VTi3CN3 (R3m, no. 160), (11-20) surface, t_film = 4.4 Å by GGA-PBEsol -> density of states within about 0.2 eV of the Fermi level 0.534 states/eV per atom
Ba2CuH6 (I4/mmm) by revTPSS -> density of states within about 0.4 eV of the Fermi level 0.139 states/eV per atom
MnTiTe4 (P-3m1, no. 164) by r²SCAN+rVV10 -> density of states within about 0.4 eV of the Fermi level 0.461 states/eV per atom, spin polarisation near the Fermi level 44.54 %, largest spin moment on one atom 3.625 μB
Zn2Cu2MgSr (P-3m1, no. 164), (11-20) surface, t_film = 4.3 Å by HSE -> calculated band gap 0.0 eV
Ag2RuV (P4/nmm, no. 129), (100) surface, t_film = 8.8 Å by SCAN+rVV10 -> density of states within about 0.2 eV of the Fermi level 0.455 states/eV per atom
Al3NiCoRh (P3m1, no. 156) by r²SCAN (remark: doubtful) -> volume 12 Å³/atom
SrPd2GaSi (P4/nmm), In substituting for Si, 1 in 8 by GGA-PBEsol -> density of states within about 0.4 eV of the Fermi level 0.517 states/eV per atom
TaCu2LiS4 (P-42m, no. 111) by r²SCAN -> bulk modulus 25 GPa
Co3Si2 (P-6m2, no. 187), neutral cobalt-site vacancy (next to 5 Co and 6 Si), Co-rich environment, 30 atoms per supercell by r²SCAN (remark: doubtful: the cells may differ in a second way, such as a distortion that only some of them made, so their differences needn't come from the stated change) -> formation energy 1.4 eV
lanthanum monoantimonide, slab model of the (110) surface, roughly 15 Å in thickness, outermost La sites occupied by Y by vdW-DF3-opt2 -> density of states within about 0.2 eV of the Fermi level 0.506 states/eV per atom
La2YRh4Sb3 (P-4m2), neutral O interstitial, 30-atom cell by r²SCAN -> largest shift of a host atom 0.135 Å
ScGeSbTe4 (P1) by HSE12 -> calculated widest gap near the Fermi level 0.434 eV, calculated gap between filled and empty levels 0.434 eV
Au4Pd3Y (C2/m, no. 12), neutral yttrium-on-palladium antisite (next to 8 Au and 4 Pd), 32-atom cell, chemical potentials of the pure elements by HSE (remark: doubtful: it includes the strain energy of another functional's geometry) -> formation energy -2.5 eV
NiGa2O4 (I41/amd), Pb substituting for Ga, 1 in 8 by BEEF-vdW (remark: doubtful: it includes the strain energy of another functional's geometry) -> substitution energy 3.2 eV
Al5Ni3Ru2 (Cmmm, no. 65) by PBEsol+DMFT -> largest lasting moment of a d shell in the paramagnet 0.102 μB, largest instantaneous moment of a d shell 1.347 μB, mass enhancement of the quasiparticles 1.202
strontium titanium oxide (R-3, no. 148), (11-20) surface, t_film = 8.0 Å by HSE -> mean distance to the nearest neighbour 1.950 Å, distance between the film's outermost nuclei 7.537 Å, shortest distance between two atoms 1.756 Å